Computed values

## hydroxylated monoclinic ZrO2(-111) surface (4.5 bridging OH/nm²), Hf atom (bonded to 3 N and 2 C, and to 2 O of the surface) of intact adsorbed HfCp(NMe2)3, at a coverage of 0.75/nm²
r²SCAN+rVV10 results
remark: partly dissociated, with a bond stretched by over 18%; at best metastable, as a reacted form is lower; a bond of the surface opens
Hf-N bond length (min): 2.11 angstrom
longest Hf-N bond distance: 2.23 angstrom
Hf-C bond length (min): 2.58 angstrom
longest Hf-C bond distance: 2.83 angstrom
shortest Hf–O_surf bond distance: 2.09 angstrom
maximum bond length r_max(Hf–O_surf): 2.34 angstrom